B2NP (space group Pmn2_1, No. 31), (100) surface, 10.0 Å thin film; r²SCAN+D3(BJ)-ATM; ionization potential (IP): 5.5 eV
CdHg3Se2Te2 (space group R3m, No. 160), (11-20) surface, 4.5 Å thin film; r²SCAN; ionization potential (IP): 5.4 eV
NiAlNO (space group P4/nmm, No. 129), (100) surface, 5.3 Å thin film; HSE06; ionization potential (IP): 4.7 eV
beryllium cadmium sulfide (BeCd3S4) (space group I-42m, No. 121), (100) surface, 11.2 Å thin film; HSE06; ionization potential (IP): 6.7 eV
tolovkite (IrSbS) (space group P2_13, No. 198), (001) surface, 15.1 Å thin film; r²SCAN; ionization potential (IP): 5.1 eV
B4PAs2Sb (space group Cm, No. 8), (010) surface, 6.8 Å thin film; HISS+SOC; ionization potential (IP): 6.0 eV
MgSnSi2O6, neutral oxygen vacancy (V_{O}) (next to 1 Mg and 2 Si) in a sheet, 30 atoms per supercell; HSEsol (remark: doubtful); ionization potential (IP): 3.7 eV
HgZn4S2Te3 (space group R3m), (11-20) surface, 8.3 Å film; PBEsol; ionization potential (IP): 5.3 eV
thallium rhenium chloride (Tl2ReCl6) (space group Fm-3m, No. 225), (111) surface, 22.5 Å thin film; PBEsol (remark: not the ground state); ionization potential (IP): 5.5 eV
manganese nickel oxide (Mn2NiO8) (space group P-3, No. 147), two-dimensional (2D) nanosheet, N = 3 layers; r²SCAN; ionization potential (IP): 8.1 eV
Cs2ZrCl4Br2 (space group C2/m, No. 12), (001) surface, 12.2 Å thin film; LDA; ionization potential (IP): 6.6 eV
Sb2STe2 (space group P2/m, No. 10), two-dimensional (2D) nanosheet, N = 3 layers; HSE06+D3; ionization potential (IP): 5.2 eV